Crystal  Space group  Functional  Result
tetragonal Ni6InSb  P4/mmm  PBEsol+DMFT  long-time d-shell moment in the paramagnet (maximum over sites) 0.140 Bohr magnetons; highest instantaneous on-site magnetic moment of the d electrons 0.999 Bohr magnetons; quasiparticle mass renormalisation 1.665
L12 TaRh3  -  HSE06 hybrid DFT  near-Fermi-level density of states (DOS, window half-width ≈ 0.2 eV) 0.316 states/eV per atom; average Fermi velocity 7.688 10⁵ m/s